AlAuS<sub>2</sub> (space group P2/c) by N12 → mean electron mass 0.31 electron masses